- cubic SrCu3Ru4O12 (#204), u: 12.0, double counting: fixed, kelvin: 600: r²SCAN+DMFT at 600 K with U = 12 eV and a fixed double counting percentage of magnetic-ion-derived states at the poorer edge of the DMFT gap Eg, reported as 0 if Eg is zero or set by a wide band 0.00 %
- Sm2MnRhO6 (P21/c): r2SCAN (remark: 4f levels left out) computed Eg 0.52 eV